Computed values

trigonal In3NSb2 (space group P3m1); PBEsol; crystal density 6.050 g/cm3; mean NN distance 2.495 angstrom; lattice parameter along the a axis 4.205 angstrom; c 10.79 angstrom; average distance from the N site to its 4 nearest neighbors 2.385 angstrom
tetragonal calcium tin oxide CaSnO2 (space group P4mm); LDA; cell volume per atom 16 Å³/atom
rhombohedral strontium titanium nickel antimonide SrTiNi2Sb2 (space group R3m); BLYP; N(E) within ~0.2 eV of E_F 0.332 states/eV per atom
trigonal Ga3P2Sb (space group P3m1); MACE-MPA-0 (machine-learned potential); G_Hill 32.18 GPa; isotropic Young's modulus in the Voigt–Reuss–Hill (VRH) scheme 82.80 GPa; elastic tensor component C11 105.1 GPa; elastic tensor component C12 39.67 GPa; elastic tensor component C13 40.79 GPa; elastic tensor component C33 131.8 GPa
Ca2AsVO6 (space group I4/m); LDA; N(E) within ~0.2 eV of E_F 0.440 states/eV per atom; spin polarization near the Fermi level 91.13 %; largest on-site spin moment 1.848 μB
tetragonal sodium lithium bromide Na4LiBr5 (space group I4/mmm); r2SCAN; lowest optical phonon frequency at Γ (imaginary shown as negative) -75.65 1/cm
Na3GdBr6 (space group R3), +0.75% uniaxial strain along [0001]; PET-OMat-S (machine-learned potential); E(ε) − E(0) 0.105 meV atom⁻¹; uniaxial stress (tension positive) 0.137 GPa
tetragonal nickel platinum germanide NiPt6Ge (space group P4/mmm); PBE (remark: doubtful); largest on-site spin moment 0.787 μB
Re3Te2Se2Br, two-dimensional (2D) nanosheet, in-plane ε_xx = ε_yy = +1%; PBEsol; E(ε) − E(0) 1.638 meV atom⁻¹; average in-plane stress σ_2D (+ tensile, − compressive) 0.877 N/m
trigonal Zn4Se3Te (space group P3m1); PBEsol; electron effective mass 0.09 mₑ
La2O2Te (space group I4/mmm); PBE; lowest optical phonon frequency at Γ (imaginary shown as negative) 66.73 1/cm; ε_∞ (isotropic average) 7.055; static refractive index n(0) averaged over directions 2.656; birefringence Δn (n_e − n_o) -0.243
YScFe4 (space group F-43m), -1% biaxial strain in the (001) plane; SevenNet-l3i5 (machine-learned potential); cell volume per atom 15 Å³/atom